First-principles data

AlB2-type hafnium diboride
functional: PBEsol
DOS within ~0.4 eV of EF: 0.097 states/eV per atom
intraband plasma frequency ωp (isotropic average): 4.745 eV
unscreened plasma energy in the basal plane: 4.825 eV
unscreened plasma frequency along c: 4.582 eV
(ρλ)_avg over directions: 21.49 10⁻¹⁶ Ω m²
ρλ perpendicular to the c-axis: 20.80 10⁻¹⁶ Ω m²

ordered CuIn0.5Ga0.5Se2 in #121
functional: MACE-MPA-0+D3(BJ) (machine-learned potential)
remark: without LO-TO splitting
highest Γ-point phonon frequency: 238 cm^-1